Relaxed structures from a DFT study of these cases:
- a Se vacancy with added Cl near the interface of amorphous HfO2 on monolayer WSe2
- a Se vacancy near the interface of amorphous HfO2 on monolayer WSe2

They can include metastable forms and reference structures, such as a clean host or a free molecule. Learned potentials proposed many of the starting structures, and made any amorphous part.

A periodic cell (ClH8Hf50O104Se31W16, charge +1), relaxed in r2SCAN+rVV10:
210
Lattice="13.1978 0 0 0 11.4296 0 0 0 20.1295" pbc="T T T"
Se 8.605 0.593 1.539
Se 6.913 3.466 1.52
Se 10.265 3.451 1.55
Se 8.594 6.35 1.537
Se 1.952 0.589 1.598
Se 5.26 0.629 1.579
Se 11.893 0.604 1.591
Se 3.602 3.444 1.585
Se 0.332 3.454 1.581
Se 1.965 6.33 1.593
Se 5.237 6.334 1.556
Se 11.901 6.316 1.571
Se 0.327 9.179 1.592
Se 3.582 9.221 1.587
Se 6.961 9.211 1.554
Se 10.258 9.192 1.574
W 5.279 2.545 3.22
W 8.581 2.51 3.187
W 0.321 5.363 3.25
W 3.605 5.358 3.236
W 6.933 5.377 3.18
W 10.238 5.365 3.208
W 8.592 8.247 3.223
W 5.272 8.274 3.196
W 3.609 11.09 3.249
W 6.951 11.103 3.205
W 1.976 2.492 3.265
W 11.878 2.505 3.254
W 1.977 8.234 3.267
W 11.882 8.215 3.25
W 0.323 11.075 3.284
W 10.236 11.091 3.25
Cl 5.297 0.634 4.796
Se 6.962 3.485 4.844
Se 5.281 6.344 4.824
Se 1.98 0.598 4.948
Se 8.573 0.633 4.893
Se 11.868 0.613 4.94
Se 0.319 3.466 4.924
Se 3.624 3.46 4.913
Se 10.206 3.469 4.885
Se 1.962 6.316 4.91
Se 8.576 6.318 4.853
Se 11.861 6.306 4.917
Se 0.32 9.163 4.942
Se 3.646 9.188 4.917
Se 6.928 9.2 4.877
Se 10.23 9.179 4.916
H 5.76 6.757 7.063
O 5.481 3.443 7.273
H 2.759 5.645 7.321
H 8.521 7.005 7.344
H 0.396 0.38 7.543
O 3.529 6.099 7.689
O 0.164 10.873 7.681
O 0.972 2.106 7.757
O 11.016 2.514 7.825
O 6.116 6.365 7.873
O 8.43 7.719 7.99
Hf 5.989 1.773 8.183
O 2.865 9.4 8.168
O 4.054 0.983 8.251
O 7.995 1.384 8.473
O 13.142 5.07 8.467
O 1.072 7.699 8.539
Hf 12.725 3.196 8.622
Hf 5.012 4.75 8.721
O 11.967 8.663 8.904
O 10.716 6.407 9.031
O 6.057 11.165 8.954
Hf 2.423 1.911 9.075
O 3.196 3.818 9.123
Hf 3.016 7.55 9.125
Hf 0.674 9.678 9.106
Hf 10.042 8.273 9.31
O 5.031 8.545 9.343
Hf 4.097 10.5 9.278
Hf 9.97 2.036 9.365
Hf 6.858 7.501 9.477
O 8.807 3.763 9.609
Hf 12.771 6.713 9.559
O 5.816 2.95 9.749
O 9.906 11.23 9.719
O 8.142 9.209 9.841
O 2.122 11.414 9.776
Hf 7.848 11.236 9.886
O 0.873 2.943 10.231
O 6.514 5.513 10.156
O 4.088 6.045 10.219
O 11.783 1.355 10.29
O 11.339 3.663 10.321
Hf 9.957 5.204 10.605
O 1.654 6.263 10.602
O 2.285 9.055 10.604
O 8.823 7.04 10.727
O 13.091 10.599 10.921
Hf 7.353 3.338 11.037
Hf 2.39 4.386 10.997
O 8.414 1.461 11.101
O 3.203 2.11 11.107
O 13.146 8.048 11.191
O 10.517 8.99 11.216
O 4.287 10.783 11.349
O 11.61 6.085 11.4
Hf 11.197 11.115 11.356
O 6.413 7.855 11.575
O 7.085 10.509 11.68
Hf 12.669 2.666 11.817
Hf 1.74 11.027 11.822
Hf 5.254 6.076 11.893
O 8.901 4.346 12.129
Hf 1.738 7.764 12.131
Hf 8.469 8.752 12.07
O 6.312 1.925 12.297
Hf 4.407 1.312 12.43
O 0.908 4.258 12.386
O 3.792 4.679 12.388
O 3.84 7.815 12.438
O 6.384 4.47 12.505
Hf 5.29 9.38 12.586
O 0.79 1.265 12.657
Hf 11.719 7.673 12.659
O 11.287 1.249 12.755
O 9.39 10.676 12.875
Hf 7.66 0.532 13.123
O 1.391 9.526 13.156
O 2.975 0.183 13.365
O 11.815 3.723 13.355
O 9.76 8.059 13.504
O 0.461 7.13 13.613
O 5.622 11.308 13.606
O 7.158 8.945 13.699
O 11.923 9.554 13.658
O 8.576 2.26 13.802
Hf 7.869 4.236 13.941
O 3.707 2.492 13.995
Hf 0.07 5.069 14.143
O 8.002 6.238 14.088
O 5.237 6.313 14.055
O 11.467 6.211 14.158
Hf 10.555 2.414 14.255
Hf 4.276 4.377 14.44
Hf 1.893 1.544 14.471
O 2.67 5.617 14.586
O 4.8 9.011 14.61
Hf 10.243 10.049 14.782
O 0.72 3.149 14.851
Hf 0.351 9.42 15.047
O 6.243 3.891 15.067
O 9.629 4.274 15.146
Hf 6.648 7.538 15.072
O 7.722 11.345 15.106
Hf 9.773 6.506 15.155
O 10.227 0.667 15.311
Hf 3.498 7.309 15.259
O 1.232 11.253 15.446
Hf 5.642 10.739 15.54
O 2.063 8.612 15.79
O 10.172 8.364 15.938
O 11.944 10.321 16.029
O 11.527 2.605 16.107
O 13.169 5.202 16.17
O 7.957 6.846 16.431
O 5.199 7.111 16.399
O 2.308 2.084 16.489
O 4.231 4.003 16.541
O 6.081 1.146 16.617
O 6.686 9.341 16.569
O 12.891 8.026 16.847
O 4.027 11.07 16.8
Hf 8.329 0.786 16.921
O 8.145 2.871 16.867
Hf 0.258 3.232 16.908
Hf 11.416 0.586 17.146
Hf 6.207 3.391 17.059
O 10.215 5.855 17.106
O 2.955 6.594 17.08
O 9.627 10.609 17.176
Hf 10.113 3.734 17.26
Hf 1.956 0.151 17.412
O 0.103 1.195 17.61
Hf 1.69 8.017 17.841
Hf 10.829 8.914 17.793
Hf 12.383 6.136 17.917
O 9.981 1.698 17.998
O 6.464 5.133 18.044
Hf 3.227 3.115 18.092
O 11.914 4.11 18.179
Hf 4.75 6.473 18.216
Hf 8.182 6.43 18.308
O 1.404 9.96 18.34
Hf 5.098 0.497 18.395
O 1.434 3.767 18.393
O 7.321 0.053 18.517
Hf 7.104 9.426 18.511
O 8.882 8.367 18.603
O 5.247 2.571 18.657
O 11.76 10.552 18.713
O 3.133 1.122 18.797
O 9.017 4.572 18.931
O 0.818 6.624 18.898
O 6.469 7.497 18.902
O 3.624 8.084 18.934
H 12.708 10.424 18.911
O 11.294 7.429 18.959
H 4.138 8.916 19.136
O 3.636 4.976 19.152
H 2.711 5.291 19.219
O 5.286 10.09 19.163
H 8.456 3.969 19.435

A periodic cell (ClH8Hf50O104Se31W16, charge +1), relaxed in HSE06+D3(BJ):
210
Lattice="13.1978 0 0 0 11.4296 0 0 0 20.1295" pbc="T T T"
Se 8.611 0.62 1.542
Se 6.921 3.492 1.528
Se 8.603 6.373 1.546
Se 1.963 0.614 1.598
Se 11.902 0.629 1.587
Se 5.268 0.655 1.584
Se 0.342 3.48 1.581
Se 3.615 3.472 1.59
Se 10.273 3.477 1.553
Se 11.909 6.342 1.571
Se 1.975 6.355 1.595
Se 5.246 6.358 1.566
Se 0.339 9.204 1.593
Se 3.591 9.245 1.591
Se 6.969 9.235 1.561
Se 10.264 9.216 1.576
W 8.589 2.537 3.178
W 11.888 2.53 3.238
W 5.288 2.568 3.212
W 0.33 5.389 3.236
W 3.614 5.384 3.228
W 6.942 5.402 3.175
W 10.248 5.39 3.197
W 11.891 8.241 3.236
W 5.28 8.299 3.188
W 8.6 8.27 3.213
W 3.619 11.116 3.239
W 6.958 11.129 3.195
W 10.245 11.117 3.234
W 1.986 2.518 3.25
W 1.987 8.258 3.254
W 0.332 11.102 3.266
Cl 5.304 0.657 4.76
Se 6.97 3.512 4.826
Se 8.587 6.343 4.832
Se 5.29 6.372 4.805
Se 1.986 0.625 4.917
Se 11.878 0.637 4.908
Se 8.585 0.658 4.865
Se 0.329 3.491 4.894
Se 3.631 3.486 4.887
Se 10.218 3.494 4.859
Se 1.97 6.34 4.885
Se 11.872 6.332 4.888
Se 0.328 9.189 4.912
Se 3.652 9.213 4.892
Se 6.938 9.225 4.852
Se 10.241 9.206 4.886
H 5.775 6.72 7.054
O 5.469 3.433 7.277
H 2.767 5.659 7.289
H 8.512 7.014 7.341
H 0.387 0.365 7.548
O 3.526 6.099 7.684
O 0.166 10.861 7.68
O 0.963 2.105 7.764
O 11.005 2.512 7.827
O 6.117 6.35 7.874
O 8.421 7.719 7.99
Hf 5.973 1.771 8.188
O 2.849 9.396 8.18
O 4.042 0.979 8.266
O 7.977 1.373 8.47
O 13.119 5.067 8.462
O 1.062 7.691 8.548
Hf 12.713 3.196 8.617
Hf 4.998 4.745 8.724
O 11.954 8.643 8.909
O 10.7 6.397 9.03
O 6.044 11.166 8.954
Hf 2.409 1.908 9.083
O 3.182 3.815 9.133
Hf 3.009 7.545 9.12
Hf 0.664 9.664 9.105
Hf 10.027 8.257 9.317
O 5.018 8.541 9.329
Hf 4.088 10.495 9.283
Hf 9.952 2.033 9.358
Hf 6.843 7.5 9.478
O 8.791 3.75 9.618
Hf 12.759 6.704 9.56
O 5.814 2.955 9.746
O 9.887 11.233 9.719
O 8.133 9.203 9.842
O 2.119 11.411 9.798
Hf 7.833 11.23 9.884
O 0.855 2.934 10.228
O 6.495 5.519 10.166
O 4.083 6.052 10.212
O 11.756 1.35 10.296
O 11.325 3.656 10.316
Hf 9.945 5.195 10.597
O 1.647 6.245 10.61
O 2.272 9.046 10.611
O 8.817 7.041 10.723
O 13.068 10.59 10.914
Hf 7.338 3.326 11.048
Hf 2.377 4.365 11.01
O 8.393 1.452 11.096
O 3.197 2.129 11.11
O 13.138 8.033 11.194
O 10.504 8.991 11.22
O 4.302 10.773 11.346
O 11.588 6.085 11.391
Hf 11.175 11.115 11.35
O 6.403 7.857 11.568
O 7.095 10.502 11.688
Hf 12.653 2.643 11.814
Hf 1.704 10.999 11.831
Hf 5.243 6.078 11.893
O 8.871 4.356 12.119
Hf 1.732 7.743 12.127
Hf 8.468 8.753 12.073
O 6.298 1.909 12.296
Hf 4.393 1.294 12.421
O 0.891 4.222 12.391
O 3.781 4.693 12.389
O 6.36 4.457 12.519
O 3.836 7.812 12.451
Hf 5.291 9.373 12.596
O 0.77 1.244 12.658
Hf 11.718 7.658 12.661
O 11.279 1.232 12.759
O 9.387 10.669 12.888
Hf 7.65 0.527 13.126
O 1.378 9.496 13.166
O 2.953 0.18 13.344
O 11.785 3.702 13.338
O 9.76 8.068 13.517
O 0.459 7.058 13.575
O 5.609 11.298 13.607
O 7.156 8.936 13.694
O 11.939 9.514 13.686
O 8.573 2.262 13.784
Hf 7.87 4.239 13.938
O 3.698 2.483 13.982
Hf 0.026 5.036 14.128
O 8.006 6.234 14.108
O 5.254 6.317 14.056
O 11.448 6.2 14.15
Hf 10.542 2.395 14.26
Hf 4.305 4.363 14.427
Hf 1.885 1.545 14.462
O 2.727 5.599 14.616
O 4.817 9.004 14.621
O 0.686 3.123 14.849
Hf 10.267 10.028 14.778
O 6.261 3.885 15.079
O 9.619 4.261 15.148
Hf 6.649 7.545 15.078
Hf 0.362 9.419 15.073
O 7.692 11.366 15.11
Hf 9.768 6.503 15.168
O 10.219 0.65 15.312
Hf 3.519 7.298 15.264
O 1.243 11.252 15.449
Hf 5.637 10.747 15.547
O 2.077 8.599 15.784
O 10.195 8.355 15.95
O 11.946 10.325 16.033
O 11.507 2.594 16.114
O 13.152 5.186 16.152
O 7.966 6.88 16.439
O 5.212 7.104 16.408
O 2.299 2.083 16.48
O 4.248 3.975 16.532
O 6.085 1.146 16.64
O 6.674 9.36 16.585
O 12.927 8.019 16.828
O 4.032 11.084 16.811
Hf 8.319 0.78 16.931
O 8.144 2.861 16.884
Hf 0.245 3.228 16.909
Hf 11.406 0.58 17.148
Hf 6.21 3.393 17.069
O 10.194 5.839 17.107
O 2.975 6.609 17.094
O 9.621 10.61 17.181
Hf 10.106 3.725 17.274
Hf 1.954 0.164 17.412
O 0.094 1.195 17.603
Hf 1.697 8.021 17.839
Hf 10.791 8.921 17.813
Hf 12.391 6.146 17.895
O 9.976 1.689 18.002
O 6.469 5.142 18.041
Hf 3.227 3.118 18.079
O 11.912 4.117 18.168
Hf 4.753 6.482 18.228
Hf 8.178 6.433 18.308
O 1.402 9.964 18.32
Hf 5.098 0.503 18.406
O 1.437 3.768 18.374
O 7.319 0.047 18.531
Hf 7.084 9.428 18.528
O 8.87 8.376 18.624
O 5.242 2.574 18.66
O 11.761 10.545 18.714
O 3.133 1.134 18.791
O 9.008 4.578 18.943
O 0.81 6.632 18.886
O 11.286 7.421 18.935
O 6.473 7.494 18.918
H 12.71 10.409 18.88
O 3.628 8.086 18.954
O 3.641 4.973 19.148
H 2.72 5.284 19.212
H 4.136 8.915 19.152
O 5.282 10.099 19.18
H 8.454 3.987 19.458

A periodic cell (ClH8Hf50O104Se31W16, net moment 1 μB), relaxed in HSE06+D3(BJ):
210
Lattice="13.1978 0 0 0 11.4296 0 0 0 20.1295" pbc="T T T"
Se 8.574 0.634 1.589
Se 11.871 0.65 1.593
Se 1.905 0.653 1.565
Se 5.246 0.664 1.646
Se 0.327 3.495 1.596
Se 3.625 3.467 1.637
Se 6.896 3.491 1.577
Se 10.252 3.492 1.57
Se 1.962 6.344 1.609
Se 5.231 6.363 1.59
Se 8.58 6.394 1.563
Se 11.89 6.355 1.579
Se 0.317 9.21 1.595
Se 3.572 9.199 1.568
Se 10.239 9.234 1.592
Se 6.945 9.278 1.609
W 11.871 2.545 3.25
W 8.585 2.557 3.213
W 0.309 5.399 3.25
W 6.929 5.422 3.199
W 10.232 5.408 3.21
W 5.26 8.306 3.21
W 8.585 8.292 3.235
W 11.87 8.254 3.242
W 3.542 11.088 3.157
W 1.965 2.531 3.266
W 5.286 2.561 3.291
W 3.602 5.391 3.255
W 1.969 8.257 3.251
W 0.308 11.12 3.255
W 10.236 11.133 3.251
W 6.932 11.168 3.274
Se 5.275 6.387 4.829
Se 8.578 6.364 4.849
Se 1.992 0.619 4.901
Se 8.61 0.677 4.898
Se 11.877 0.65 4.916
Se 0.31 3.502 4.907
Se 3.598 3.493 4.916
Se 10.216 3.518 4.879
Se 6.98 3.55 4.858
Se 1.949 6.357 4.898
Se 11.855 6.351 4.899
Se 0.316 9.206 4.901
Se 6.915 9.231 4.883
Se 10.231 9.221 4.903
Se 3.63 9.25 4.886
Cl 5.487 0.789 5.053
H 5.834 6.688 7.052
H 2.857 5.729 7.158
O 5.467 3.446 7.266
H 8.522 7.041 7.327
H 0.417 0.348 7.525
O 3.564 6.105 7.692
O 0.182 10.852 7.689
O 0.987 2.086 7.761
O 11.002 2.529 7.806
O 6.161 6.333 7.886
O 8.441 7.725 8
Hf 5.997 1.75 8.102
O 2.861 9.39 8.194
O 4.065 0.971 8.267
O 7.999 1.369 8.453
O 13.125 5.038 8.487
O 1.081 7.673 8.547
Hf 12.725 3.16 8.602
Hf 5.024 4.728 8.722
O 11.974 8.633 8.912
O 6.066 11.159 8.934
O 10.717 6.387 9.04
Hf 2.434 1.897 9.078
O 3.208 3.806 9.136
Hf 3.029 7.532 9.114
Hf 0.691 9.651 9.097
Hf 9.956 2.037 9.332
Hf 10.049 8.247 9.321
O 5.046 8.539 9.332
Hf 4.112 10.491 9.279
Hf 6.865 7.494 9.482
O 8.802 3.753 9.614
Hf 12.779 6.687 9.561
O 5.853 2.926 9.702
O 9.896 11.24 9.698
O 2.145 11.403 9.806
O 8.156 9.204 9.855
Hf 7.84 11.235 9.877
O 11.813 1.342 10.206
O 0.881 2.927 10.216
O 6.518 5.505 10.179
O 4.112 6.059 10.209
O 11.326 3.636 10.319
Hf 9.959 5.184 10.605
O 1.669 6.232 10.605
O 2.286 9.033 10.619
O 8.842 7.039 10.733
O 13.083 10.573 10.905
Hf 7.337 3.321 11.031
Hf 2.397 4.352 11
O 8.396 1.451 11.085
O 3.222 2.129 11.11
O 13.157 8.014 11.197
O 10.53 8.996 11.225
O 4.329 10.766 11.343
Hf 11.198 11.13 11.295
O 11.607 6.067 11.399
O 6.427 7.852 11.579
O 7.104 10.501 11.689
Hf 12.673 2.639 11.78
Hf 1.715 10.968 11.835
Hf 5.264 6.074 11.893
O 8.88 4.343 12.122
Hf 1.756 7.726 12.13
Hf 8.495 8.767 12.076
O 6.311 1.907 12.305
Hf 4.405 1.285 12.42
O 0.912 4.201 12.38
O 3.802 4.685 12.378
O 6.371 4.449 12.519
O 3.86 7.806 12.465
O 0.771 1.219 12.644
Hf 5.319 9.375 12.596
O 11.265 1.264 12.656
Hf 11.742 7.645 12.663
O 9.394 10.655 12.894
Hf 7.663 0.52 13.137
O 1.401 9.466 13.166
O 2.963 0.166 13.339
O 11.795 3.699 13.307
O 9.782 8.068 13.533
O 0.472 7.032 13.565
O 5.619 11.291 13.613
O 7.195 8.944 13.705
O 11.984 9.474 13.729
O 8.599 2.248 13.794
Hf 7.875 4.22 13.938
O 3.698 2.471 13.981
Hf 0.034 5.016 14.106
O 8.013 6.218 14.127
O 5.277 6.306 14.059
Hf 10.57 2.384 14.226
O 11.454 6.188 14.152
Hf 4.303 4.352 14.416
Hf 1.877 1.523 14.454
O 2.736 5.599 14.585
O 4.865 8.998 14.619
O 0.666 3.088 14.826
Hf 10.306 9.973 14.779
O 7.675 0.005 15.134
O 6.258 3.858 15.073
Hf 6.662 7.547 15.078
Hf 0.393 9.353 15.117
O 10.431 0.584 15.165
O 9.624 4.251 15.151
Hf 9.776 6.483 15.179
Hf 3.551 7.295 15.241
O 1.221 11.247 15.444
Hf 5.628 10.759 15.564
O 2.2 8.661 15.767
O 10.215 8.313 15.993
O 11.487 2.596 16.105
O 13.158 5.144 16.118
O 11.962 10.202 16.14
O 5.228 7.114 16.409
O 2.283 2.081 16.471
O 4.235 3.983 16.528
O 7.966 6.906 16.457
O 6.654 9.398 16.633
O 6.06 1.152 16.684
O 13.127 7.883 16.665
O 4.02 11.099 16.815
O 8.119 2.868 16.901
Hf 0.229 3.211 16.895
Hf 8.252 0.785 17
O 9.57 10.639 17.041
Hf 11.402 0.568 17.074
Hf 6.185 3.385 17.068
O 10.17 5.828 17.119
O 2.986 6.571 17.055
Hf 10.097 3.724 17.27
Hf 1.928 0.149 17.403
O 0.07 1.177 17.585
Hf 12.421 6.169 17.825
Hf 1.73 7.997 17.806
Hf 10.637 8.978 17.864
O 9.956 1.658 17.952
O 6.464 5.139 18.028
Hf 3.198 3.12 18.075
O 11.908 4.132 18.136
Hf 4.733 6.452 18.213
Hf 8.143 6.419 18.321
O 1.389 9.936 18.274
Hf 5.051 0.517 18.44
O 1.409 3.759 18.365
O 7.289 0.039 18.59
Hf 6.99 9.419 18.595
O 5.208 2.587 18.665
O 8.815 8.403 18.669
O 3.097 1.138 18.788
O 11.35 7.491 18.844
O 11.597 10.614 18.75
O 8.994 4.579 18.947
O 0.813 6.621 18.856
O 6.44 7.471 18.934
O 3.636 8.059 18.921
H 12.518 10.474 19.011
O 3.616 4.961 19.149
H 2.702 5.28 19.25
H 4.115 8.891 19.161
O 5.207 10.107 19.203
H 8.473 3.994 19.505

A periodic cell (ClH8Hf50O104Se31W16, charge -1), relaxed in HSE06+D3(BJ):
210
Lattice="13.1978 0 0 0 11.4296 0 0 0 20.1295" pbc="T T T"
Se 5.377 0.597 1.341
Se 8.717 0.545 1.442
Se 7.016 3.424 1.434
Se 2.09 0.533 1.525
Se 12.032 0.57 1.522
Se 0.456 3.421 1.516
Se 3.738 3.402 1.499
Se 10.39 3.415 1.48
Se 5.349 6.29 1.49
Se 8.707 6.308 1.47
Se 12.028 6.27 1.524
Se 0.458 9.135 1.541
Se 10.393 9.147 1.502
Se 3.695 9.205 1.528
Se 7.085 9.197 1.469
Se 2.093 6.291 1.554
W 6.965 11.134 3.042
W 5.395 2.374 3.051
W 8.688 2.461 3.078
W 7.039 5.336 3.094
W 10.348 5.323 3.13
W 5.396 8.244 3.093
W 8.719 8.21 3.119
W 10.36 11.047 3.143
W 3.853 11.129 3.099
W 2.115 2.444 3.159
W 12.004 2.468 3.17
W 0.451 5.316 3.185
W 3.748 5.306 3.161
W 2.105 8.204 3.197
W 12.006 8.177 3.177
W 0.458 11.032 3.202
Se 8.636 0.577 4.731
Se 7.019 3.37 4.707
Se 5.412 6.321 4.735
Se 7.034 9.23 4.717
Se 2.197 0.556 4.814
Se 11.986 0.572 4.832
Se 3.81 3.329 4.776
Se 0.464 3.406 4.824
Se 10.304 3.415 4.776
Se 2.11 6.267 4.821
Se 8.675 6.284 4.757
Se 11.978 6.261 4.824
Se 10.338 9.149 4.808
Se 3.816 9.232 4.784
Se 0.451 9.13 4.856
Cl 5.691 0.411 6.074
H 5.803 6.683 7.05
H 2.849 5.825 7.092
O 5.445 3.489 7.306
H 8.466 7.089 7.335
H 0.347 0.384 7.539
O 3.51 6.152 7.711
O 0.121 10.886 7.707
O 0.908 2.134 7.805
O 10.955 2.54 7.858
O 6.112 6.356 7.902
O 8.38 7.774 8.005
Hf 5.936 1.727 8.088
O 2.788 9.438 8.218
O 3.98 1.032 8.426
O 7.955 1.387 8.529
O 13.051 5.096 8.491
Hf 12.659 3.222 8.643
O 1.018 7.717 8.578
Hf 4.977 4.736 8.75
O 11.91 8.672 8.938
Hf 2.348 1.946 9.136
O 10.648 6.431 9.052
Hf 2.976 7.574 9.116
Hf 0.633 9.696 9.124
O 3.132 3.847 9.18
O 5.973 11.24 9.152
Hf 9.981 8.293 9.339
O 4.977 8.577 9.338
Hf 4.029 10.546 9.329
Hf 9.899 2.051 9.379
Hf 6.79 7.539 9.485
O 8.746 3.77 9.639
Hf 12.71 6.735 9.582
O 2.046 0.005 9.843
O 5.776 3.013 9.76
O 9.86 11.251 9.754
O 8.089 9.237 9.876
Hf 7.79 11.271 9.933
O 6.458 5.575 10.207
O 4.033 6.103 10.239
O 11.721 1.378 10.323
O 0.796 2.982 10.264
O 11.274 3.682 10.353
Hf 9.889 5.218 10.611
O 1.585 6.266 10.642
O 2.228 9.07 10.647
O 8.774 7.074 10.749
O 13.02 10.606 10.949
Hf 7.262 3.333 11.042
Hf 2.336 4.401 11.034
O 8.36 1.473 11.153
O 3.124 2.156 11.17
O 13.09 8.056 11.225
O 10.463 9.013 11.249
O 11.536 6.109 11.412
O 4.233 10.783 11.401
Hf 11.134 11.138 11.374
O 6.351 7.894 11.591
O 7.058 10.517 11.743
Hf 12.605 2.672 11.837
Hf 5.208 6.107 11.902
Hf 1.656 11.018 11.863
O 8.827 4.383 12.133
Hf 1.692 7.762 12.144
Hf 8.425 8.775 12.094
O 6.253 1.925 12.33
Hf 4.35 1.306 12.437
O 0.851 4.247 12.427
O 3.747 4.719 12.404
O 6.309 4.471 12.539
O 3.786 7.836 12.506
Hf 5.251 9.395 12.633
O 0.721 1.264 12.687
Hf 11.674 7.678 12.681
O 11.237 1.256 12.785
O 9.355 10.691 12.917
Hf 7.613 0.551 13.154
O 1.332 9.514 13.194
O 2.91 0.2 13.376
O 11.743 3.726 13.368
O 9.72 8.088 13.542
O 0.423 7.079 13.604
O 7.121 8.947 13.723
O 11.899 9.53 13.711
O 5.572 11.319 13.65
O 8.539 2.28 13.82
Hf 7.842 4.259 13.934
O 3.667 2.499 14.002
O 5.231 6.337 14.072
O 7.979 6.252 14.12
Hf 13.187 5.056 14.15
O 11.414 6.218 14.171
Hf 10.506 2.411 14.285
Hf 4.292 4.375 14.427
Hf 1.85 1.567 14.477
O 2.707 5.601 14.628
O 4.784 9.022 14.653
Hf 10.224 10.042 14.803
O 0.65 3.144 14.869
O 6.242 3.894 15.089
Hf 6.63 7.557 15.107
Hf 0.329 9.431 15.088
O 7.678 11.37 15.133
O 9.586 4.278 15.168
Hf 9.735 6.512 15.19
O 10.19 0.665 15.338
Hf 3.495 7.304 15.264
O 1.208 11.267 15.461
Hf 5.619 10.748 15.58
O 2.042 8.599 15.788
O 10.164 8.363 15.967
O 11.914 10.336 16.048
O 11.48 2.604 16.131
O 13.122 5.201 16.175
O 5.184 7.11 16.417
O 2.268 2.096 16.489
O 4.228 3.976 16.533
O 7.944 6.861 16.456
O 6.68 9.349 16.584
O 6.069 1.147 16.665
O 4.004 11.098 16.817
O 8.126 2.859 16.892
Hf 0.221 3.234 16.925
O 12.884 8.034 16.851
Hf 8.302 0.784 16.951
Hf 6.192 3.401 17.077
O 10.178 5.843 17.128
O 2.949 6.61 17.09
Hf 11.387 0.587 17.168
O 9.603 10.611 17.2
Hf 10.08 3.731 17.29
Hf 1.947 0.17 17.414
O 0.072 1.206 17.615
Hf 1.681 8.024 17.842
Hf 10.794 8.919 17.821
Hf 12.372 6.141 17.925
O 9.956 1.693 18.022
O 6.446 5.145 18.047
Hf 3.21 3.129 18.087
O 11.889 4.116 18.188
Hf 4.734 6.49 18.236
Hf 8.165 6.428 18.335
O 1.382 9.972 18.309
Hf 5.09 0.512 18.44
O 1.417 3.784 18.375
O 7.303 0.047 18.547
Hf 7.087 9.425 18.541
O 8.869 8.363 18.614
O 5.22 2.593 18.657
O 11.751 10.551 18.719
O 3.118 1.147 18.786
O 8.981 4.56 18.942
O 0.803 6.633 18.887
O 6.462 7.496 18.905
O 3.605 8.1 18.923
H 12.698 10.421 18.898
O 11.277 7.423 18.952
O 3.613 4.986 19.13
H 4.125 8.928 19.111
O 5.255 10.063 19.101
H 2.693 5.297 19.209
H 8.446 3.979 19.492
